DFT results

The Ti-Si pair (Ti<sub>Hf</sub>–Si<sub>Hf</sub>) in hafnon (hafnium silicate) was studied in DFT-HSE06, where its total magnetisation (charge state +1) equals 1 μB, its total magnetisation (charge state 0) equals 0 μB, its total magnetisation (charge state -1) equals 1 μB and its total magnetisation (charge state -3) equals 1 μB.
Within r2SCAN with HSE06 band edges, a substitutional Al impurity at the Mg site (Al<sub>Mg</sub>) in Mg<sub>3</sub>O<sub>4</sub>Zn in Cmmm (2a position (0, 0, 0), optimal growth conditions for forming this defect) is found to have an energy of defect formation with the Fermi level at the gap centre of -0.10 eV.
The (001) surface of SrNdCuS3 in Pnma (ending in Sr over S, from the bulk band edges) was studied in DFT-HSE06 (remark: 4f levels left out), where its electron affinity χ equals 1.57 eV.
Within r2SCAN+rVV10, a (001)-oriented surface of As<sub>4</sub>In<sub>2</sub>SnZn in I-42m (outermost layer a half layer of In, subsurface 2 As, from the bulk band edges) is found to have an ionization energy of 4.61 eV.
The (001) surface of Mn4Co5Ga in P4/mmm (ending in half a plane of Ga over Co) was studied in DFT-r2SCAN, where its mean tensile surface stress (τ<sub>11</sub> + τ<sub>22</sub>)/2 equals 3.0 N/m.
A (0001)-oriented surface of Ga<sub>3</sub>LaPd<sub>2</sub> in P6/mmm (outermost layer 3 Ga, subsurface LaPd<sub>2</sub> and, on the other side, outermost layer LaPd<sub>2</sub>, subsurface 3 Ga) was studied in DFT-r2SCAN, where its average surface energy equals 1.51 J/m2 and its mean tensile surface stress averaged over in-plane directions equals 1.9 N/m.
Within DFT-HSE06, the (111) surface of MgSnF4 in P-1 (ending in SnF over F, from the bulk band edges) is found to have an ionization energy of 6.42 eV.
A substitutional Tb impurity at the Ca site (Tb<sub>Ca</sub>) in B<sub>3</sub>Ca<sub>4</sub>KO<sub>9</sub> in Ama2 (on the 4a site, fractional coordinates 0, 0, 0.47) was studied in r2SCAN with HSE06 band edges, where its number of unpaired non-4f electrons (q = +1) equals 0.00, its number of unpaired non-4f electrons (q = 0) equals 1 and its number of unpaired non-4f electrons (q = -1) equals 0.00.
Within r2SCAN with HSE06 band edges, a substitutional Te impurity at the Sb site (Te<sub>Sb</sub>) in Mo<sub>2</sub>O<sub>9</sub>SbY in C2/c (at the defect's most favorable μ limit) (remark: further charges may be stable) is found to have an energy of defect formation with the Fermi level at the gap centre of 0.23 eV.
Within DFT-r2SCAN, the (100) surface of UTeS in Pnma (ending in U over S) is found to have a γ<sub>surf</sub> of 0.72 J/m2.
A (001)-oriented surface of Ag<sub>2</sub>PdS in Cmcm (outermost layer Ag<sub>2</sub>S, subsurface Pd) was studied in DFT-r2SCAN, where its work function Φ equals 4.89 eV.
Within r2SCAN with HSE06 band edges, a substitutional F impurity at the S site (F<sub>S</sub>) in Ag<sub>3</sub>LaP<sub>2</sub>S<sub>8</sub> in C2/c (Wyckoff site 8f, x = 0.14, y = 0.25, z = 0.31, optimal growth conditions for forming this defect) is found to have an energy of defect formation with the Fermi level at the gap centre of 1.51 eV.